First-principles data

ordered Hf₀.₅Ti₀.₅SSe (P2/m) by LDA → density of states within about 0.2 eV of the Fermi level 0.133 states/eV per atom
Au2 In3 Sc2 (C2/m) by r2SCAN-L → density of states within about 0.2 eV of the Fermi level 0.407 states/eV per atom
Al5 Ti1 W2 (P4/mmm) by HSE → density of states within about 0.2 eV of the Fermi level 0.324 states/eV per atom
Ag4 Al2 La1 (I4/mmm) by BEEF-vdW → density of states within about 0.2 eV of the Fermi level 0.442 states/eV per atom
Co1 Ge1 La1 (P4/nmm) by mBEEF → density of states within about 0.2 eV of the Fermi level 0.607 states/eV per atom, spin polarisation near the Fermi level -4.01 %, largest spin moment on one atom 0.708 μB
In3 Rh4 Sc1 (Pmmm) by LAK → density of states within about 0.2 eV of the Fermi level 0.280 states/eV per atom
Ba1 Cu1 Zn2 (Cmcm) by LDA → density of states within about 0.2 eV of the Fermi level 0.498 states/eV per atom
Co4 Ga3 V1 (I4/mmm) by WC → density of states within about 0.2 eV of the Fermi level 0.484 states/eV per atom, spin polarisation near the Fermi level 62.51 %, largest spin moment on one atom 0.575 μB
SnGe2STe2 (P-3m1), at 2 GPa by r2SCAN-L (remark: doubtful) → density of states within about 0.2 eV of the Fermi level 0.049 states/eV per atom
Nb5Cu (P4/mmm) by BLYP → density of states within about 0.2 eV of the Fermi level 0.997 states/eV per atom
ordered Ta₀.₅Nb₀.₅C (P6̄m2), external pressure of 5 GPa by HSE → density of states within about 0.2 eV of the Fermi level 0.282 states/eV per atom, mean Fermi velocity 6.815 10⁵ m/s
Ni5PtSi3 (Amm2) by r²SCAN → density of states within about 0.2 eV of the Fermi level 0.238 states/eV per atom